First-principles data

BaPd2In5 [Immm]; r2SCAN; ρλ figure of merit along the worst transport axis 26.4 ×10⁻¹⁶ Ω m²
La3Ni2Zn2Si4 [Immm]; r2SCAN; ρλ figure of merit along the worst transport axis 33.7 ×10⁻¹⁶ Ω m²
Al9Rh3Mg2 [C2/c, #15]; r2SCAN; ρλ figure of merit along the worst transport axis 38.2 ×10⁻¹⁶ Ω m²
RhGaAl [I4mm]; r2SCAN; ρλ figure of merit along the worst transport axis 16.5 ×10⁻¹⁶ Ω m²
Al4Au2Ca3 [C2/m, #12]; r2SCAN; ρλ figure of merit along the worst transport axis 30.1 ×10⁻¹⁶ Ω m²
AuFeSrP [P4/nmm, #129]; r2SCAN; ρλ figure of merit along the worst transport axis 100 ×10⁻¹⁶ Ω m²
Bi2Ga2Ba [I4/mmm, #139]; r2SCAN+rVV10; ρλ figure of merit along the worst transport axis 355 ×10⁻¹⁶ Ω m²
WTaGe [P-62m, #189]; r2SCAN; ρλ figure of merit along the worst transport axis 44.6 ×10⁻¹⁶ Ω m²
CrPdSe4 [C2/m, #12]; r2SCAN+rVV10; ρλ figure of merit along the worst transport axis 39.2 ×10⁻¹⁶ Ω m²
AlZnSr2 [P2_1/m, #11]; r2SCAN; ρλ figure of merit along the worst transport axis 60.5 ×10⁻¹⁶ Ω m²; transport spin polarization 23 %
CuSrBaGe [R3m, #160]; r2SCAN+rVV10; ρλ figure of merit along the worst transport axis 73.5 ×10⁻¹⁶ Ω m²
PdAg2Au8 [C2/m]; r2SCAN; ρλ figure of merit along the worst transport axis 11.4 ×10⁻¹⁶ Ω m²